Calculated properties

Calculations on a C atom (in C2H5; bonded to 3 H and C) of reacted ZnEt2 (split into C2H5Zn (on O) and C2H5 (on Zn)) on hydroxylated w-ZnO(0001) with a bridging OH coverage of 5.6 nm⁻² (adsorbate coverage of 0.92 per nm²) with r²SCAN+rVV10 (remark: the slab has an unscreened polarization field; other products may be lower) yield a shortest bond length C-H of 1.09 Å, a longest bond length C-H of 1.10 Å, a bond length C-C of 1.53 Å and a height above the adsorbate-free surface's top heavy atom of 1.5 Å. With r²SCAN+rVV10, we obtain for a C atom (bonded to 2 H, C and Al; C-C 1.54 Å, C-Al 2.00 Å) of intact adsorbed AlEt3 on bare monoclinic ZrO2(-111) (coverage 0.75 per nm²) a shortest bond length C-H of 1.10 Å, a longest bond length C-H of 1.11 Å and a height above the adsorbate-free surface's top heavy atom of 2.0 Å. With r²SCAN+rVV10, we obtain for a C atom (in C6H18N3Sn; bonded to 3 H and N; one of 6 alike) of reacted Sn(NMe2)4 (split into C6H18FN3Sn (with F from the slab, with no bond to the surface) and C2H6N (on Si)) on F-covered Si(100)-p(2×1) with all dimers doubly occupied (one F per dimer Si) (adsorbate coverage of 0.85 per nm²) (remark: other products may be lower) a shortest bond length C-H of 1.09 Å, a longest bond length C-H of 1.10 Å, a bond length C-N of 1.46 Å and a height above the adsorbate-free surface's top heavy atom of 3.2 Å. Calculations on a C atom (in a molecule with no bond to the surface; bonded to 3 H and N; one of 6 alike) of intact adsorbed SiH(NMe2)3 on hydroxylated alpha-phase Al2O3 (0001) with 15.3 × 10¹⁴ bridging OH groups per cm² (adsorbate coverage of 0.73 per nm²) with r²SCAN+rVV10 yield a shortest bond length C-H of 1.09 Å, a longest bond length C-H of 1.10 Å, a bond length C-N of 1.47 Å and a height above the adsorbate-free surface's top heavy atom of 2.8 Å. Calculations on a C atom (in C8H25N4Sn; bonded to 3 H and N; C-N 1.45 Å; one of 6 alike) of reacted Sn(NMe2)4 (turned into C8H25N4Sn (with H from the slab, on Hf and O)) on hydroxylated (-111) surface of monoclinic HfO2 (2.3 terminal OH/nm², 2.3 bridging OH/nm², 2.3 H2O/nm²) (adsorbate coverage of 0.76 per nm²) with r²SCAN+rVV10 (remark: other products may be lower) yield a shortest bond length C-H of 1.09 Å, a longest bond length C-H of 1.10 Å and a height above the adsorbate-free surface's top heavy atom of 2.2 Å.